DFT results

Task: estimate the r2SCAN result for YScNb2O8 in I-4 (remark: doubtful: the cell and its end members may not have kept one structure).
Answer: YNbO4–ScNbO4 mixing energy (I41/a endmembers as reference) 14.36 meV/atom